DFT results

compound & case & theory & e²Qq/h of ¹¹⁵In [MHz] & spin density integrated over the atom's Voronoi cell [electrons] \\
\hline
c-indium(III) oxide & Zn–Zr complex (Zn$_{In}$–Zr$_{In}$), charge +1, spin 1/2, on the In site with 6 O at a mean 2.19 Å and the In site with 6 O at a mean 2.19 Å, about C1 symmetry, nucleus: In with 6 O at 2.15 to 2.19 Å, 2.17 Å from the atom with the most spin & r²SCAN on HSE06 geometries & -98.8 & -0.009 \\